First-principles data

DFT (r2SCAN) predicts that a Zn atom (bonded to 4 O; 2.61 Å from the defect) at interstitial H (charge -1; as H on metal; nearest metals Zn at 1.6 Å, Zn at 1.6 Å, Zn at 2.6 Å, Zn at 2.7 Å and Zn at 2.9 Å) in amorphous In-Zn oxide (In:Zn = 1:5) (remark: such values missed their lab check; a learned potential made the glass; the structure isn't a minimum in HSE06; usually not the lowest form at this charge; includes a lasting rearrangement of the glass) has a ⁶⁷Zn quadrupole coupling constant (C_Q) of 19.4 MHz and an asymmetry parameter η of the electric field gradient tensor of 0.49.
HSE06 on r2SCAN geometries predicts that a Zn atom (bonded to 4 O; 3.83 Å from the defect) at an O vacancy (charge 0; the missing O was bonded to 1 Ga and 3 Zn; nearest metals Ga at 1.4 Å, Zn at 1.7 Å, Zn at 2.0 Å, Zn at 2.3 Å and Zn at 3.4 Å) in amorphous oxide of Ga and Zn in the atomic ratio 1:5 (remark: such values missed their lab check; a learned potential made the glass) has a ⁶⁷Zn quadrupole coupling constant (C_Q) of 17.1 MHz.
DFT (r2SCAN) gives a Zn atom (bonded to 4 O; 3.64 Å from the defect) at an O vacancy (charge +2; the missing O was bonded to 2 In and 2 Zn; nearest metals Zn at 2.3 Å, Zn at 2.4 Å, In at 2.5 Å, In at 2.6 Å and Zn at 2.9 Å) in amorphous In-Zn oxide (In:Zn = 1:3) (remark: such values missed their lab check; a learned potential made the glass) a ⁶⁷Zn quadrupole coupling constant (C_Q) of 11.7 MHz and an asymmetry parameter η of the electric field gradient tensor of 0.70.
HSE06 on r2SCAN geometries predicts that a Zn atom (bonded to 4 O; 2.43 Å from the defect) at interstitial H (charge -1; as a hydroxyl; nearest metals Zn at 2.4 Å, Zn at 2.5 Å, In at 2.7 Å, In at 2.9 Å and In at 3.0 Å) in a-In–Ga–Zn–O with cation ratio In:Ga:Zn = 2:1:2 (remark: such values missed their lab check; a learned potential made the glass; it may ionize in a larger cell; metals trap two of the electrons, and in HSE06 such forms are almost never as stable as charge +1; includes a lasting rearrangement of the glass) has a ⁶⁷Zn quadrupole coupling constant (C_Q) of 18.4 MHz.